rhombohedral RbTiTe2 [R-3m], double counting: fixed, bands: r2scan, kelvin: 600
functional: r2SCAN+DMFT at 600 K with no U on the anions and a fixed double counting
magnetic ions' share of the states at the poorer edge of the gap by DMFT, taken as 0 if there is no gap or a wide band sets it: 0.00 %

rhombohedral AlBPN [R3m]
functional: DFT-r2SCAN
shear modulus: 128 GPa
Young's modulus: 310 GPa

Ni3PdH [Pm-3m]
functional: DFT-PBEsol
largest atomic moment: 0.42 μB
magnetisation: 0.36 T
size of the spin polarisation at Fermi level: 73 %
lead of parallel spins over the best other order: 8 meV per magnetic atom

orthorhombic La5Mn3N8 [Cmcm]
functional: DFT-r2SCAN
formation energy: -1.23 eV/atom

KVO3 [Pbcm]
functional: DFT-r2SCAN
shear modulus: 11 GPa
Young's modulus: 31 GPa

tetragonal Ba2Sb2Te5 [I4/mmm]
functional: DFT-r2SCAN
volume: 35.5 Å³/atom

trigonal BiCuInSe4 [P3m1]
functional: r2SCAN+rVV10
density: 6.70 g/cm³
energy above competing phases: 19 meV/atom
cohesive energy: 3.32 eV/atom
states at Fermi level: 0.13 per eV per atom

triclinic VPt2Sb3 [P1]
functional: r2SCAN+rVV10
volume: 20.8 Å³/atom

La2WO5 [C2/m]
functional: DFT-r2SCAN
formation energy: -3.19 eV/atom

Pd3AgSe [Pa-3]
functional: DFT-r2SCAN
density: 10.22 g/cm³
energy above competing phases: 4 meV/atom
cohesive energy: 3.73 eV/atom
states at Fermi level: 0.28 per eV per atom

monoclinic PbAlF7 [P2_1]
functional: DFT-r2SCAN
mass that the first step gives off as F2: 5.2 %

trigonal Mg4MnBi2Te2 [P3m1]
functional: r2SCAN+rVV10
formation energy: -0.50 eV/atom

orthorhombic Sc2SnO4 [Pnma]
functional: r2SCAN+rVV10
volume: 12.7 Å³/atom

In2SnO5 [P-1]
functional: r2SCAN+rVV10
density: 7.22 g/cm³
energy above competing phases: 63 meV/atom
cohesive energy: 4.74 eV/atom

cubic NbFe2 [Fd-3m], (211) slab
functional: r2SCAN+rVV10
work function: 4.21 eV

hexagonal Ga(CO3)F [P6_3/m]
functional: r2SCAN+rVV10
density: 3.25 g/cm³
energy above competing phases: 18 meV/atom
cohesive energy: 5.29 eV/atom

Hf6FeTe2 [P-62m]
functional: DFT-r2SCAN
bulk modulus: 128 GPa

Sm2CrNiSi4 [Pmmn], (112) surface
functional: DFT-r2SCAN
surface energy: 1.47 J/m2

hexagonal CuFeRh2O5 [P-6m2]
functional: r2SCAN+U+rVV10
gain of the lowest order found, collinear or not, over the try's own: 19.6 meV per magnetic atom
gain of a non-collinear order with the crystal held: 24.3 meV per magnetic atom
angle between the nearest spins that lie on no one line: 120 °
gain of a non-collinear order over the lowest collinear one: 19.6 meV per magnetic atom
gain of a non-coplanar order over the lowest flat or collinear one: 0.0 meV per magnetic atom
magnetisation with spins free to turn: 0.00 T

orthorhombic K2BaMgI6 [Cmc2_1]
functional: DFT-HSE06
computed band gap: 4.41 eV

tetragonal V3Tc2O10 [P4_2/mnm]
functional: r2SCAN+U
largest altermagnetic splitting: 0.38 eV
mean altermagnetic splitting: 0.069 eV
lead of the best altermagnetic order over the best other: 4.5 meV per magnetic atom

tetragonal Mn2CuZn [P4mm]
functional: DFT-r2SCAN
largest atomic moment: 3.74 μB
magnetisation: 0.00 T
size of the spin polarisation at Fermi level: 0.00 %
lead of parallel spins over the best other order: -129 meV per magnetic atom

trigonal Mg3AgSb3 [P3m1]
functional: r2SCAN+rVV10
density: 5.09 g/cm³
energy above competing phases: 33 meV/atom
cohesive energy: 2.75 eV/atom
states at Fermi level: 0.09 per eV per atom

tetragonal TiRuO4 [I4_1md]
functional: r2SCAN+U
shear modulus: 102 GPa
Young's modulus: 268 GPa